## BiSbTe3, free-standing 2D crystal
LDA results
calculated energy band gap: 0.75 eV

## ZnFeCo2 (P4/mmm, No. 123)
GGA-PBEsol results
calculated energy band gap: 0.00 eV

## GaAlN2 (P3m1)
LDA (VWN) results
calculated energy band gap: 2.90 eV

## In2ScGaN4 (P3m1, No. 156), m/n superlattice, m = 2, n = 2
RPBE results
calculated energy band gap: 0.64 eV

## molybdenum(IV) telluride (MoTe2), free-standing 2D crystal, 180°-twisted bilayer, Te-on-Te stacking
LDA results
calculated energy band gap: 1.12 eV

## tungsten telluride (WTe2), free-standing 2D crystal, 180°-twisted bilayer with Te in the hollow position
HSE results
remark: doubtful: the step to a band edge, which was taken from another method's bands, may not hold here
calculated energy band gap: 1.60 eV

## MgZnSi2N4 (P3m1, No. 156), m/n superlattice, m = 1, n = 1
HSE06@PBE results
calculated energy band gap: 2.28 eV

## TaNbC2 (Pmm2, No. 25)
r²SCAN results
calculated energy band gap: 0.00 eV